Computed values

[r²SCAN + Landauer transport] the Σ31 (651)[-111] symmetric tilt grain boundary in bcc Nb (remark: this method missed its lab check; may depend on the cell's size): resistance-area product = 0.482 fΩ m², electron reflection coefficient R (mean) = 47.4 %, area-normalized Landauer conductance = 0.9836 ×10¹⁵ S/m²
[r²SCAN] reduced-density amorphous InGaZnO₄ (ρ = 4.75 g cm⁻³), O atom (bonded to 2 In and 1 Ga; 2.78 Å from the defect) at an O vacancy holding one H (charge -1; as H on metal; the missing O was bonded to 2 Ga and 1 Zn; nearest metals Zn at 1.7 Å, Ga at 1.7 Å, Ga at 2.9 Å, Ga at 3.5 Å and In at 3.8 Å) (remark: such values missed their lab check; a learned potential made the glass; metals trap two of the electrons, and in HSE06 such forms are almost never as stable as charge +1): C_Q(¹⁷O) = 4.73 MHz, EFG asymmetry parameter η = 0.50
[rev-vdW-DF2] reaction 2 Ru(EtCp)2(g) + 3 SiH4(g) → Ru2Si3(s) + 8/3 cyclo[C(CHCH3)CHCHCHCH](g) + 8/3 C2H4(g) + 4 CH4(g) (remark: this method missed its lab check, putting depositions too far uphill): electronic energy of reaction = -3.49 eV, Gibbs reaction energy at 200 °C, all gases at 1 bar each = -6.60 eV, Gibbs reaction energy at 300 °C, all gases at 1 bar each = -7.32 eV, Gibbs reaction energy at 400 °C, all gases at 1 bar each = -8.04 eV
[r²SCAN] amorphous InGaZnO_x (In/Ga/Zn molar ratio 1/1/2), O atom (bonded to 1 In, 1 Ga and 2 Zn; 3.46 Å from the defect) at an O vacancy holding one H (charge +1; as H on metal; the missing O was bonded to 3 In and 1 Zn; nearest metals Zn at 1.9 Å, In at 2.2 Å, In at 2.3 Å, In at 2.7 Å and Zn at 3.6 Å) (remark: such values missed their lab check; a learned potential made the glass; includes a lasting rearrangement of the glass): C_Q(¹⁷O) = -1.77 MHz, EFG asymmetry parameter η = 0.62
[PBE0-D3(BJ)//ωB97X-D3(BJ)] gaseous ReI5, name: rhenium pentaiodide (remark: not checked against measurements; includes a large, rough spin-orbit shift): vertical IP = 8.04 eV
[r²SCAN-D4//ωB97X-D3(BJ)] gas-phase dissociative electron attachment e⁻ + MeC≡CMe → CH3CC + CH3⁻, parent molecule: 2-butyne (remark: not checked against measurements): thermodynamic threshold energy at 0 K = 5.27 eV
[RPBE//rev-vdW-DF2] layer of adsorbed (CH₃)₃CN on aluminum-terminated Al₃Ta (110), 1.86 nm² of surface per periodic cell (remark: not checked against measurements): average formation energy ΔE_form per adsorbed species at 0.5 adsorbates/nm², with gaseous CH₄, NH₃ and H₂ as references = 3.33 eV, average formation energy ΔE_form per adsorbed species at 1.1 adsorbates/nm², with gaseous CH₄, NH₃ and H₂ as references = 3.34 eV, average formation energy ΔE_form per adsorbed species at 1.6 adsorbates/nm², with gaseous CH₄, NH₃ and H₂ as references = 3.44 eV, average formation energy ΔE_form per adsorbed species at 2.2 adsorbates/nm², with gaseous CH₄, NH₃ and H₂ as references = 3.52 eV, average formation energy ΔE_form per adsorbed species at 2.7 adsorbates/nm², with gaseous CH₄, NH₃ and H₂ as references = 3.64 eV, average formation energy ΔE_form per adsorbed species at 3.2 adsorbates/nm², with gaseous CH₄, NH₃ and H₂ as references = 3.85 eV
[DD-PBE0] water molecule taken up intact or as two OH groups by an amorphous oxide of indium, gallium and zinc in the atomic ratio 4:2:3, at a site beside a void where it rests at charge 0 as two hydroxyls, with O bonded to In at 2.21 Å, In at 2.24 Å, Zn at 2.44 Å, and O bonded to In at 2.17 Å, In at 2.21 Å, Fermi level at the conduction band minimum, against water vapour (remark: a learned potential made the glass; not checked against measurements, and a related check on crystals missed; without dispersion; one site in one model): energy required to form the defect in charge state 0 = -1.03 eV
[GGA-PBEsol] Pca21-phase ZrO₂ with aluminum on 6.25% of its cation sites, 1.56% of its O sites vacant to compensate and a further 3.12% vacant without compensation, zero stress, one Zr₃₀Al₂O₆₁ SQS supercell, coherent switching, oxygen moving across the cation planes, Pbcm pathway (remark: the same calculation in r2SCAN+rVV10 missed its lab check; real films switch at far lower fields): intrinsic coercive field from max. dE/dP along the path, forward switching = 17.1 MV/cm, E_c,int from the path's maximum slope, backward direction = 12.4 MV/cm
[transition-state theory on optB88-vdW//r²SCAN+rVV10] amorphous Al₂O₃ surface with an OH density of 7.2 nm⁻², W(CO)6 adsorbed, 1.11 nm² surface unit cell, gas-phase pressure of 10 Pa (remark: not checked against measurements; includes a surface proton's move; one patch of a glass that a learned potential made; the slab has a lower form): log10 of the fractional coverage of physisorbed or chemisorbed intact molecules in equilibrium with the gas at 250 °C, not counting reactions = -6.0
[PBEsol ΔSCF on r²SCAN+rVV10 geometries] bare TiN(100) surface, surface Ti atom (bonded to 5 N, and to F of the adsorbate; 0.1 Å above the adsorbate-free surface's top heavy atom) beside reacted HF (split into F (on Ti) and H (on Ti)), surface coverage 0.86 nm⁻² (remark: its lab check passed, but had no case like this; its calibration, in a metal, may not carry over; other products may be lower): Ti 2p3/2 core-level binding energy relative to E_F (calibrated against one experimental peak) = 455.57 eV
[HSE06+rVV10 on r²SCAN+rVV10 geometries] single Fe atom on free-standing ML h-BN with an N-rich 5-7 tilt grain boundary (N-N bonds, misorientation 21.8°) (remark: the same calculation in r2SCAN+rVV10 missed its lab check): E_ads at the most favorable site, referenced to the isolated atom, positive for binding = 0.76 eV, saddle-point energy for permeation relative to the free atom = 0.96 eV, energy of the lowest-energy site referenced to the adatom on the pristine sheet = -0.77 eV, transition-state energy for passing through the sheet, relative to an adatom on the pristine sheet = 0.95 eV